According to r2SCAN meta-GGA, the (110) surface of cubic IrZn [Pm-3m] has a WF of 5.04 eV.
According to r2SCAN meta-GGA, the (211) surface of CsCl-type Mg<sub>0.5</sub>Hg<sub>0.5</sub> has a WF of 3.95 eV.
At the r2SCAN meta-GGA level, the (110) surface of OsAl12 [Im-3] shows a WF of 4.18 eV.
According to r2SCAN meta-GGA, the (112) surface of tetragonal BaNi<sub>2</sub>B<sub>2</sub>C [I4/mmm] (no spin) has a WF of 2.97 eV.